First-principles data

OsCr₃Li₂O₈ (space group R3m) was studied in DFT-r2SCAN, where its net magnetization equals 0.00 μ_B/atom. Within DFT-r2SCAN, W₃Ta₂Ti (space group P2/m) is found to have an a-axis length of 2.793 angstrom, a b of 4.519 angstrom, a c of 7.895 angstrom, a D_calc of 16.02 g/cm^3, an average nearest-neighbor distance ⟨d_NN⟩ of 2.756 angstrom and a cell angle beta (conventional cell) of 90.54 °. Within DFT-PBEsol, CrRb₃F₆ (space group I4/mmm) is found to have an a-axis length of 6.404 angstrom, a c of 9.324 angstrom, a D_calc of 3.668 g/cm^3 and an average nearest-neighbor distance ⟨d_NN⟩ of 2.144 angstrom. Within PET-OMAD-S (machine-learned potential), ZrSi₂N₄ (space group P2₁/m) is found to have a formation enthalpy of -1.24 eV/atom. wurtzite GaP (space group P6₃mc) was studied in DFT-PBE, where its C33 equals 172.1 GPa and its C44 equals 39.91 GPa. Ni₃CoTi₂Si₆ (space group Amm2) (+3% [001] uniaxial strain) was studied in MACE-MPA-0 (machine-learned potential) (remark: doubtful: it relaxed to a cell whose proportions differ from the given one's by over 8%), where its strain energy equals 4.834 meV per atom and its uniaxial stress σ (positive in tension) equals 3.833 GPa. Within PET-OMat-S (machine-learned potential), AlGa₄In₃Sb₈ (space group Pm) (remark: without LO-TO splitting) is found to have a highest phonon wavenumber at q = 0 (without LO–TO splitting) of 290 cm^-1. GePb₃ (space group P-4m2) (1 GPa) was studied in DFT-PBE, where its cell volume per atom equals 37.4 Å3/atom.